## MgAg$_{2}$GeS$_{4}$ in I-42m
SCAN results
effective mass of electrons: 0.21 mₑ

## Na$_{2}$YScSe$_{2}$S$_{2}$ in P2/m
GGA-PBEsol results
remark: doubtful
effective mass of electrons: 0.58 mₑ